{"compound": "organosilicate glass (SiCOH) with CH3/Si = 2/3 (Si27C18O45H54 model)", "system": "reaction Si-CH3 + NH3 → Si-NH2 + CH4 of one molecule with one Si-CH3 bond, attack at the Si of one SiO3C1 unit, 1.83 Å bond picked for low saddle-point energy, leaving C attached to 3 H and 1 Si at 110°, 110° and 113° to this bond", "method": "transition-state theory on r2SCAN+rVV10", "remark": "not checked against measurements; the glass is a bond-switching model; no tunnelling or back reaction", "lg A at 900 °C (prefactor A in s⁻¹, incl. ZPVE contribution)": 13.9}
{"compound": "borophosphosilicate glass (Si28B6P4O75, B:P:Si = 3:2:14)", "system": "reaction B-O + H2 → B-H + H-O of one molecule with one B-O bond, one 1.36 Å bond screened for low product energy, nearest neighbours 3 O for the attacked B and 1 B plus 1 Si for the leaving O, whose bond angle is 149°", "method": "transition-state theory on r2SCAN+rVV10", "remark": "not checked against measurements; the glass is a bond-switching model; no tunnelling or back reaction", "lg A at 900 °C (prefactor A in s⁻¹, incl. ZPVE contribution)": 10.4}
{"compound": "amorphous SiC:H dielectric whose H atomic fraction is 42% (represented by Si40C44H60)", "system": "reaction Si-CH3 + HF → Si-F + CH4 of one molecule with one Si-CH3 bond, one reaction site selected for a low transition state, bond length 1.85 Å, 4 C on the attacked Si, 3 H and 1 Si on the leaving C, angles to that bond at C of 105°, 111° and 116°", "method": "transition-state theory on r2SCAN+rVV10", "remark": "not checked against measurements; the glass is a bond-switching model; no tunnelling or back reaction", "lg A at 25 °C (prefactor A in s⁻¹, incl. ZPVE contribution)": 13.3, "log10 of the rate constant in s⁻¹ from the pre-reaction complex at 400 °C": 0.5, "base-10 logarithm of the per-bond reaction rate in s⁻¹ under equilibrium with the gas phase (p = 1 bar, T = 400 °C)": -2.3, "lg A at 400 °C (prefactor A in s⁻¹, incl. ZPVE contribution)": 12.5, "log10 of the rate constant in s⁻¹ from the pre-reaction complex at 900 °C": 5.4, "base-10 logarithm of the per-bond reaction rate in s⁻¹ under equilibrium with the gas phase (p = 1 bar, T = 900 °C)": 1.2}
{"compound": "hydrogenated a-SiCN containing 39 atom % H (Si36N22C28H54 supercell)", "system": "reaction Si-C + HF → Si-F + H-C of one molecule with one Si-C bond, one bond of length 1.89 Å, chosen for low product energy, between the attacked Si (bound to 1 H, 1 N and 2 C) and the departing C (bound to 1 H and 3 Si, at 90°, 110° and 146° to the bond)", "method": "transition-state theory on r2SCAN+rVV10", "remark": "not checked against measurements; the glass is a bond-switching model; no tunnelling or back reaction", "lg A at 25 °C (prefactor A in s⁻¹, incl. ZPVE contribution)": 13.2, "log10 of the rate constant in s⁻¹ from the pre-reaction complex at 400 °C": 5.0, "base-10 logarithm of the per-bond reaction rate in s⁻¹ under equilibrium with the gas phase (p = 1 bar, T = 400 °C)": 1.2, "lg A at 400 °C (prefactor A in s⁻¹, incl. ZPVE contribution)": 12.4, "log10 of the rate constant in s⁻¹ from the pre-reaction complex at 900 °C": 8.0, "base-10 logarithm of the per-bond reaction rate in s⁻¹ under equilibrium with the gas phase (p = 1 bar, T = 900 °C)": 3.2}
{"compound": "amorphous phosphosilicate with a 1:8 phosphorus-to-silicon atom ratio (represented by Si32P4O74)", "system": "reaction P-O + NH3 → P-NH2 + H-O of one molecule with one P-O bond, one 1.58 Å bond screened for low product energy, nearest neighbours 4 O for the attacked P and 1 P plus 1 Si for the leaving O, whose bond angle is 147°", "method": "transition-state theory on r2SCAN+rVV10", "remark": "not checked against measurements; the glass is a bond-switching model; other bonds change too; the highest of 2 saddles; the H passes by way of another atom; includes the molecule's move from another atom, where it may react more easily; a higher saddle may lie on the way; no tunnelling or back reaction", "lg A at 25 °C (prefactor A in s⁻¹, incl. ZPVE contribution)": 15.8, "log10 of the rate constant in s⁻¹ from the pre-reaction complex at 400 °C": 2.4, "lg A at 400 °C (prefactor A in s⁻¹, incl. ZPVE contribution)": 14.5, "log10 of the rate constant in s⁻¹ from the pre-reaction complex at 900 °C": 7.2, "lg A at 900 °C (prefactor A in s⁻¹, incl. ZPVE contribution)": 14.1}
{"compound": "hydrogenated amorphous silicon nitride (SiN:H) with 20% H (modelled as Si44N62H26)", "system": "reaction Si-N + CH3OH → Si-OCH3 + H-N of one molecule with one Si-N bond, at one 1.76 Å bond picked as typical, with the attacked Si bonded to 4 N, and the leaving N to 3 Si at angles of 120° and 122° to the bond", "method": "transition-state theory on r2SCAN+rVV10", "remark": "not checked against measurements; the glass is a bond-switching model; other bonds change too; the highest of 2 saddles; rough, as the saddle's unstable mode wasn't resolved; the attacked bond doesn't fully break; a higher saddle may lie on the way; no tunnelling or back reaction", "lg A at 25 °C (prefactor A in s⁻¹, incl. ZPVE contribution)": 12.9, "log10 of the rate constant in s⁻¹ from the pre-reaction complex at 400 °C": -7.2, "lg A at 400 °C (prefactor A in s⁻¹, incl. ZPVE contribution)": 12.7, "log10 of the rate constant in s⁻¹ from the pre-reaction complex at 900 °C": 1.2, "lg A at 900 °C (prefactor A in s⁻¹, incl. ZPVE contribution)": 12.6}
{"compound": "amorphous SiO2 with one OH group per six Si atoms (Si36O75H6 model)", "system": "reaction Si-O + HF → Si-F + H-O of one molecule with one Si-O bond, site selected for a low-lying product state, Si–O distance 1.62 Å, first shell of 4 O for the attacked Si and 2 Si for the leaving O, Si–O–Si = 138°", "method": "transition-state theory on r2SCAN+rVV10", "remark": "not checked against measurements; the glass is a bond-switching model; no tunnelling or back reaction", "lg A at 25 °C (prefactor A in s⁻¹, incl. ZPVE contribution)": 13.3, "log10 of the rate constant in s⁻¹ from the pre-reaction complex at 400 °C": 2.6, "base-10 logarithm of the per-bond reaction rate in s⁻¹ under equilibrium with the gas phase (p = 1 bar, T = 400 °C)": 0.0, "lg A at 400 °C (prefactor A in s⁻¹, incl. ZPVE contribution)": 12.5, "log10 of the rate constant in s⁻¹ from the pre-reaction complex at 900 °C": 6.5, "base-10 logarithm of the per-bond reaction rate in s⁻¹ under equilibrium with the gas phase (p = 1 bar, T = 900 °C)": 2.5}
{"compound": "silicon-rich a-SiN:H ([H] = 13 at.%, cell composition Si52N56H16)", "system": "reaction Si-N + NH3 → Si-NH2 + H-N of one molecule with one Si-N bond, at one 1.78 Å bond picked as typical, with the attacked Si bonded to 3 N and 1 Si, and the leaving N to 3 Si at angles of 116° and 122° to the bond", "method": "transition-state theory on r2SCAN+rVV10", "remark": "not checked against measurements; the glass is a bond-switching model; the attacked bond doesn't fully break; no tunnelling or back reaction", "lg A at 25 °C (prefactor A in s⁻¹, incl. ZPVE contribution)": 12.9, "log10 of the rate constant in s⁻¹ from the pre-reaction complex at 400 °C": -7.1, "base-10 logarithm of the per-bond reaction rate in s⁻¹ under equilibrium with the gas phase (p = 1 bar, T = 400 °C)": -9.9, "lg A at 400 °C (prefactor A in s⁻¹, incl. ZPVE contribution)": 12.0, "log10 of the rate constant in s⁻¹ from the pre-reaction complex at 900 °C": 0.7, "base-10 logarithm of the per-bond reaction rate in s⁻¹ under equilibrium with the gas phase (p = 1 bar, T = 900 °C)": -3.5}
{"compound": "fluorinated silicate glass (SiOF) containing 7 at.% F (Si36F8O68 cell)", "system": "reaction Si-F + HCl → Si-Cl + HF of one molecule with one Si-F bond, for one representative 1.58 Å bond, attacked Si with Si–F 1.58 Å and Si–O 1.60, 1.60 and 1.63 Å, leaving F bonded to 1 Si", "method": "transition-state theory on r2SCAN+rVV10", "remark": "not checked against measurements; the glass is a bond-switching model; no tunnelling or back reaction", "lg A at 25 °C (prefactor A in s⁻¹, incl. ZPVE contribution)": 12.9, "log10 of the rate constant in s⁻¹ from the pre-reaction complex at 400 °C": -1.4, "base-10 logarithm of the per-bond reaction rate in s⁻¹ under equilibrium with the gas phase (p = 1 bar, T = 400 °C)": -6.4, "lg A at 400 °C (prefactor A in s⁻¹, incl. ZPVE contribution)": 12.2, "log10 of the rate constant in s⁻¹ from the pre-reaction complex at 900 °C": 4.2, "base-10 logarithm of the per-bond reaction rate in s⁻¹ under equilibrium with the gas phase (p = 1 bar, T = 900 °C)": -1.3}
{"compound": "organosilicate glass (SiCOH) with CH2 as a quarter of its bridges (modelled as Si32C16O48H32)", "system": "reaction Si-O + HCl → Si-Cl + H-O of one molecule with one Si-O bond, at one 1.63 Å bond picked for a low transition state, with the attacked Si bonded to 3 O and 1 C, and the leaving O to 2 Si at an angle of 130° to the bond", "method": "transition-state theory on r2SCAN+rVV10", "remark": "not checked against measurements; the glass is a bond-switching model; rough, as the saddle's unstable mode wasn't resolved; the attacked bond doesn't fully break; no tunnelling or back reaction", "lg A at 900 °C (prefactor A in s⁻¹, incl. ZPVE contribution)": 11.5}
{"compound": "amorphous phase of Si2N2O", "system": "reaction Si-O + HCl → Si-Cl + H-O of one molecule with one Si-O bond, representative scissile bond of 1.6 Å, attacked Si center bearing 3 O and 1 N, departing O 2-fold coordinated by Si with a bond angle of 145°", "method": "transition-state theory on r2SCAN+rVV10", "remark": "not checked against measurements; a learned potential made the glass; other bonds change too; the attacked bond doesn't fully break; no tunnelling or back reaction", "lg A at 25 °C (prefactor A in s⁻¹, incl. ZPVE contribution)": 12.1, "log10 of the rate constant in s⁻¹ from the pre-reaction complex at 400 °C": 3.4, "base-10 logarithm of the per-bond reaction rate in s⁻¹ under equilibrium with the gas phase (p = 1 bar, T = 400 °C)": -20.3, "lg A at 400 °C (prefactor A in s⁻¹, incl. ZPVE contribution)": 12.7, "log10 of the rate constant in s⁻¹ from the pre-reaction complex at 900 °C": 7.6, "base-10 logarithm of the per-bond reaction rate in s⁻¹ under equilibrium with the gas phase (p = 1 bar, T = 900 °C)": -9.4}
{"compound": "amorphous SiOCN containing 11 atomic percent hydrogen (modeled as Si40O40N18C10H14)", "system": "reaction Si-N + H2O → Si-OH + H-N of one molecule with one Si-N bond, N bound to 3 Si is displaced from Si with 2 O and 2 N ligands, at a single representative 1.76 Å bond forming Si–N–Si angles of 119° and 124°", "method": "transition-state theory on r2SCAN+rVV10", "remark": "not checked against measurements; the glass is a bond-switching model; no tunnelling or back reaction", "lg A at 25 °C (prefactor A in s⁻¹, incl. ZPVE contribution)": 12.2, "log10 of the rate constant in s⁻¹ from the pre-reaction complex at 400 °C": -3.9, "lg A at 400 °C (prefactor A in s⁻¹, incl. ZPVE contribution)": 11.1, "log10 of the rate constant in s⁻¹ from the pre-reaction complex at 900 °C": 2.1, "lg A at 900 °C (prefactor A in s⁻¹, incl. ZPVE contribution)": 10.7}
{"compound": "Si30C10O55H30 model of organosilicate glass (SiCOH) with a methyl-to-silicon ratio of 1:3", "system": "reaction Si-O + H2O → Si-OH + H-O of one molecule with one Si-O bond, for one representative 1.6 Å Si–O bond, attacked Si coordinated by 4 O, leaving O by 2 Si, Si–O–Si angle 145°", "method": "transition-state theory on r2SCAN+rVV10", "remark": "not checked against measurements; the glass is a bond-switching model; no tunnelling or back reaction", "lg A at 900 °C (prefactor A in s⁻¹, incl. ZPVE contribution)": 11.4}